DFT results

ZnAuAg3 (space group Cm) was studied in MACE-MPA-0 (machine-learned potential) (remark: doubtful: the cell and its end members may not have kept one structure), where its formation energy referenced to the C2/m phases of Au2Ag3 and Zn2Ag3 equals -23.99 meV atom⁻¹.